{"formula": "amorphous InGaZnO4 of low density (5.24 g/cm³)", "case": "Zn atom (bonded to 3 O at 1.87 to 1.94 Å), defect-free, quenched sample 6", "xc": "r²SCAN with semicore states", "remark": "such values missed their lab check; a learned potential made the glass", "⁶⁷Zn quadrupole coupling constant (C_Q) [MHz]": 49.2}